{"formula": "the 180° domain wall on (10-10) in wurtzite GaP", "case": "the zigzag inversion boundary IDB*", "xc": "r2SCAN+rVV10", "remark": "not checked against measurements; small changes of the gap are unreliable", "calculated band gap (of a single domain, on the supercell's k-mesh) [eV]": 1.73, "calculated band gap (with the walls, on the supercell's k-mesh) [eV]": 1.73, "valence band edge relative to a single domain's [eV]": -0.03, "conduction band edge relative to a single domain's [eV]": -0.03}